{"formula": "Co2FeTe4", "sg": "C2/m", "case": "pressurized to 10 GPa", "xc": "PBE", "longest Te–neighbour distance in the first coordination sphere [Å]": 2.591, "volume strain εV [%]": -9.517}
{"formula": "MnTe", "sg": "Cmcm", "case": "(001) plane strained biaxially by +4.5%", "xc": "PBEsol", "longest Te–neighbour distance in the first coordination sphere [Å]": 2.916, "lattice strain perpendicular to the (001) planes [%]": -4.224}
{"formula": "In4TeSeS2", "sg": "Pm", "case": "-1.5% biaxial strain in the (001) plane", "xc": "PBEsol", "longest Te–neighbour distance in the first coordination sphere [Å]": 2.885, "lattice strain perpendicular to the (001) planes [%]": 0.711}
{"formula": "Tl2SnTe3", "sg": "C2/m", "case": "-1.2% biaxial strain in the (001) plane", "xc": "rev-vdW-DF2", "longest Te–neighbour distance in the first coordination sphere [Å]": 2.838, "lattice strain perpendicular to the (001) planes [%]": 0.879}